Calculated properties

atomic F adsorbed on GaAs(100)-(2×2), ending in As dimers with one H each, coverage 0.78 per nm²; r2SCAN+rVV10 (remark: not checked against measurements; a self-trapped state could be lower; the gap nearly closes, so it's sensitive to the cell and method); adsorption energy (negative if bound): -3.12 eV; adsorption energy (against half a free F2 molecule): -2.26 eV
CF2 adsorbed on diamond(100)-(2×1), with one H on each dimer atom, coverage 0.99 per nm², intact; HSE06-D3//r2SCAN+rVV10 (remark: not checked against measurements); adsorption energy (negative if bound): -0.13 eV
NH3 adsorbate on OH/NH-terminated β-Si3N4(0001) (6.0 OH nm⁻², 6.0 NH nm⁻²), molecular adsorption, coverage 0.67 nm⁻²; HSE06-D3//r2SCAN+rVV10 (remark: not checked against measurements; the surface is metastable, as it has a lower form); adsorption energy (negative if bound): -0.67 eV
Mo((CH3)3CN)2Cl2 adsorbed on Mo(110); rev-vdW-DF2 (remark: this method missed its lab check; some starts fell apart, so it may be short-lived); adsorption energy (negative if bound): -5.53 eV; formation energy (against Mo(s), CH4(g), NH3(g), HCl(g) and H2(g)): -0.20 eV
N2 adsorbed on α-cristobalite SiO2(101) with 4.9 Si-CH3 per nm², coverage 0.61 per nm², intact; RPBE-D3//r2SCAN+rVV10 (remark: not checked against measurements); adsorption energy (negative if bound): -0.14 eV
SrCp2 adsorbed on hydroxylated α-Al2O3(0001), with 15.3 bridging OH per nm², molecular adsorption, coverage 0.73 nm⁻²; r2SCAN+rVV10 (remark: not checked against measurements); adsorption energy (negative if bound): -1.79 eV
GaMe3 adsorbed on bare TiN(100), coverage 0.86 per nm², intact; RPA@PBEsol//r2SCAN+rVV10 (remark: not checked against measurements); adsorption energy (negative if bound): -1.26 eV
RuI3(ads) on RuAl(100) with Al termination; optB88-vdW//rev-vdW-DF2 (remark: the same calculation in rev-vdW-DF2 missed its lab check; some starts fell apart, so it may be short-lived); adsorption energy (negative if bound): -5.76 eV; formation energy (against Ru(s), HI(g) and H2(g)): -4.35 eV